DFT results

1. the reaction Ti(CH3)Cl3* + AlCl3* → Ti(CH3)Cl2* + AlCl4* on Al-terminated Al3Ti(110): rev-vdW-DF2 (remark: this method puts whole depositions too far uphill) reaction energy with each species adsorbed separately 0.72 eV